Computed values

compound, case, method, remark, result
"Nb single atom + V_S(top) + V_S(bottom), same column, in free-standing 1H-WS2 monolayer", where the atom settles on the sheet, r2SCAN+rVV10, this method missed its lab check, absolute out-of-plane displacement from the sheet mid-plane 1.98 Å
one Nb atom on freestanding single-layer h-BN with an isolated B monovacancy, transition-state structure for through-plane migration across the sheet, r2SCAN+rVV10, -, absolute out-of-plane displacement from the sheet mid-plane 0.04 Å; Nb Bader charge 1.62 e; Hirshfeld moment on Nb 0.00 μ_B; total magnetisation 0 μ_B; minimum Nb–N distance 1.89 Å; minimum Nb–B distance 2.60 Å
"K single atom on pristine 1T-phase PtS2 monolayer, free-standing", where the atom settles on the sheet, r2SCAN+rVV10, this method missed its lab check, absolute out-of-plane displacement from the sheet mid-plane 3.67 Å
single Hf atom on free-standing graphene with a six-atom vacancy (one ring removed) whose 6 edge atoms are substituted by O, in the ground-state configuration, r2SCAN+rVV10, a lower state that displaces an atom of the sheet isn't counted, absolute out-of-plane displacement from the sheet mid-plane 0.42 Å; Hf Bader charge 2.26 e; Hirshfeld moment on Hf 0.00 μ_B; total magnetisation 0 μ_B; minimum Hf–O distance 1.97 Å; minimum Hf–C distance 2.08 Å
"Sc single atom + V_Se(top) + V_Se(bottom), same column, in free-standing 1H-WSe2 monolayer", where the atom settles on the sheet, r2SCAN+rVV10, this method missed its lab check, absolute out-of-plane displacement from the sheet mid-plane 2.15 Å
one Sr atom on free-standing graphene with a divacancy whose 4 rim atoms are replaced by N, where it lands, r2SCAN+rVV10, this method missed its lab check, absolute out-of-plane displacement from the sheet mid-plane 1.51 Å
"In single atom + V_S(top) + V_S(bottom), nearest pair, in free-standing 1T-TiS2 monolayer", where the atom settles on the sheet, r2SCAN+rVV10, this method missed its lab check, absolute out-of-plane displacement from the sheet mid-plane 3.23 Å
one Zn atom on free-standing graphene with a V1 defect (single C vacancy), transition-state structure for through-plane migration across the sheet, r2SCAN+rVV10, -, absolute out-of-plane displacement from the sheet mid-plane 0.03 Å; Zn Bader charge 0.89 e; Hirshfeld moment on Zn 0.11 μ_B; total magnetisation 0 μ_B; minimum Zn–C distance 1.74 Å; distortion energy of the sheet 2.31 eV
single Ga atom on freestanding pristine monolayer 1H-MoSe2, where the atom settles on the sheet, r2SCAN+rVV10, this method missed its lab check, absolute out-of-plane displacement from the sheet mid-plane 3.54 Å
one Mg atom on free-standing graphene with a trivacancy, transition-state structure for through-plane migration across the sheet, r2SCAN+rVV10, -, absolute out-of-plane displacement from the sheet mid-plane 0.11 Å; Mg Bader charge 1.67 e; Hirshfeld moment on Mg 0.01 μ_B; total magnetisation 0 μ_B; minimum Mg–C distance 1.97 Å; distortion energy of the sheet 1.41 eV
"Mg single atom + V_Se(top) + V_Se(bottom), same column, in free-standing 1H-MoSe2 monolayer", where the atom settles on the sheet, r2SCAN+rVV10, this method missed its lab check, absolute out-of-plane displacement from the sheet mid-plane 2.16 Å
"Al single atom + V_S(top) + V_S(bottom), nearest pair, in free-standing 1T-TiS2 monolayer", transition-state structure for through-plane migration across the sheet, r2SCAN+rVV10, -, absolute out-of-plane displacement from the sheet mid-plane 0.08 Å; Al Bader charge 0.96 e; Hirshfeld moment on Al 0.25 μ_B; total magnetisation 2.94 μ_B; minimum Al–S distance 2.36 Å; minimum Al–Ti distance 2.55 Å